Simulation summary

Crystal & Space group & Functional & Result & expt. \\
\hline
germanium disulfide (GeS₂) & P4₂/nmc & r2SCAN+rVV10 & effective mass of holes in the a–b plane 0.72 m₀ & - \\
Cl₄Cs₃In & Cmcm & r2SCAN+rVV10 & effective mass of holes in the a direction 0.69 m₀; hole mass along the b-axis 1.7 m₀; c-axis hole effective mass 7.0 m₀ & - \\
Cl₆CsHgSc & P312 & r2SCAN+rVV10 & effective mass of holes in the a–b plane 6.6 m₀; c-axis hole effective mass 20 m₀ & - \\
CuF₉K₃Zn₂ & C2/m & DFT (r2SCAN) & hole mass along the b-axis 1.5 m₀; hole effective mass at 19° from [10−1] 2.7 m₀ & - \\
F₇K₂Mn₂Rb & I4/mmm & r2SCAN+U & effective mass of holes in the a–b plane 28 m₀ & - \\
CH₂O₂·HF & Pnma & r2SCAN+rVV10 & effective mass of holes in the a direction 1.9 m₀; c-axis hole effective mass 3.9 m₀; hole mass along the b-axis 38 m₀ & - \\
BiCdFeO₄ & Cmcm & r2SCAN+U & hole mass along the b-axis 0.93 m₀; c-axis hole effective mass 1.3 m₀; effective mass of holes in the a direction 4.0 m₀ & - \\
Cr₂MnO₈W & Cmmm & r2SCAN+U & effective mass of holes in the a direction 2.9 m₀; c-axis hole effective mass 5.1 m₀; hole mass along the b-axis 6.5 m₀ & - \\
Cl₆HOsTl & Cm & r2SCAN+rVV10 & hole effective mass at 6° from [101] 3.3 m₀; hole eff. mass (27° from c) 3.5 m₀; hole mass along the b-axis 11 m₀ & - \\
Br₆CrGd & C2 & r2SCAN+U+rVV10 & hole effective mass at 5° from [101] 1.1 m₀; hole mass along the b-axis 5.2 m₀; hole effective mass at 3° from [10−1] 10 m₀ & - \\
AgF₈HgNa₂ & P-1 & DFT (r2SCAN) & hole effective mass at 3° from [1−10] 9.2 m₀; hole effective mass at 13° from [11−1] 32 m₀ & - \\
TlFeBr3 & Pnma & r2SCAN+U+rVV10 & hole mass along the b-axis 0.85 m₀; effective mass of holes in the a direction 1.6 m₀; c-axis hole effective mass 1.8 m₀ & - \\
Ga₂Rb₂Sb₂Se & C2/m & r2SCAN+rVV10 & hole mass along the b-axis 0.14 m₀; hole effective mass m_h* at 8° from [100] 2.1 m₀; m_h at 8° to the (001) plane normal 5.5 m₀ & - \\
LiBiMo2O8 & I-4 & DFT (r2SCAN) & effective mass of holes in the a–b plane 1.0 m₀ & - \\
C₄H₁₀CuIN₂ & C2/m & r2SCAN+rVV10 & hole mass along the b-axis 1.7 m₀; m_h at 17° to the (001) plane normal 2.6 m₀ & - \\
Br₅Rb₂Tl & I4mm & r2SCAN+rVV10 & effective mass of holes in the a–b plane 1.1 m₀; c-axis hole effective mass 10 m₀ & - \\
H-type La2Si2O7 & P-1 & DFT (r2SCAN) & effective mass of holes at 20° to the b-axis 9.6 m₀; valence-band hole effective mass at an angle of 20° to the reciprocal axis a* 16 m₀ & - \\
LuYV2O8 & I-4m2 & DFT (r2SCAN) & effective mass of holes in the a–b plane 4.0 m₀; c-axis hole effective mass 7.6 m₀ & - \\
Na2MgMnO4 & P2/m & r2SCAN+U & hole mass along the b-axis 1.0 m₀ & - \\
PbC₄NH₅S₂ & P-1 & DFT (r2SCAN) & valence-band hole effective mass at an angle of 28° to the reciprocal axis a* 0.49 m₀; hole eff. mass (12° from c) 1.0 m₀; hole effective mass at 4° from the normal to the ac plane 4.9 m₀ & - \\
GdSb2O4Cl & P4/mmm & DFT (r2SCAN) & effective mass of holes in the a–b plane 0.69 m₀; c-axis hole effective mass 1.9 m₀ & - \\
BaSrMgS3 & Pnma & r2SCAN+rVV10 & c-axis hole effective mass 0.66 m₀; effective mass of holes in the a direction 1.7 m₀; hole mass along the b-axis 2.7 m₀ & - \\
Ni₂O₆TeTl₂ & C2/m & r2SCAN+U & hole effective mass m_h* at 20° from [100] 0.58 m₀; hole mass along the b-axis 1.2 m₀; m_h at 20° to the (001) plane normal 1.6 m₀ & - \\
LaSnTe3 & C2/m & r2SCAN+rVV10 & m_h at 7° to the (001) plane normal 0.16 m₀; hole mass along the b-axis 0.59 m₀; hole effective mass m_h* at 7° from [100] 2.0 m₀ & - \\
GaHSe₂ & Pna2₁ & DFT (r2SCAN) & effective mass of holes in the a direction 0.42 m₀; hole mass along the b-axis 2.2 m₀; c-axis hole effective mass 2.9 m₀ & - \\
trigonal tellurium & P3₁21 & r2SCAN+rVV10 & effective mass of holes in the a–b plane 0.22 m₀; c-axis hole effective mass 0.15 m₀ & hole mass = 0.114 m_e (trigonal, in the basal plane), hole mass = 0.264 m_e (single crystal, along c, low temperature, small systematic error from permittivity used, cyclotron resonance) \\
Gd₃La₁₃O₂₄ & C2 & DFT (r2SCAN) & valence-band hole effective mass at an angle of 7° to the reciprocal axis a* 7.2 m₀; hole mass along the b-axis 9.6 m₀; hole eff. mass (7° from c) 11 m₀ & - \\
C₆H₁₃CdNO₉ & P2₁ & r2SCAN+rVV10 & hole mass along the b-axis 3.2 m₀; effective mass of holes normal to the (100) plane 8.4 m₀; c-axis hole effective mass 21 m₀ & - \\
C₃₀H₄₈O₂ & P-1 & r2SCAN+rVV10 & effective mass of holes in the a direction 2.4 m₀; hole effective mass at 13° from [011] 33 m₀ & - \\
LuO₄W & I4₁/a & r2SCAN+U & effective mass of holes in the a–b plane 4.1 m₀; c-axis hole effective mass 2.1 m₀ & - \\
Ba₂Fe₇O₁₈ & P-1 & r2SCAN+U & hole effective mass at 4° from [101] 0.73 m₀; hole effective mass at 19° from the normal to the ac plane 1.4 m₀; hole effective mass at 13° from [1−1−1] 12 m₀ & - \\
PbTm2S4 & Pnma & DFT (r2SCAN) & hole mass along the b-axis 1.2 m₀; c-axis hole effective mass 1.4 m₀; effective mass of holes in the a direction 2.5 m₀ & - \\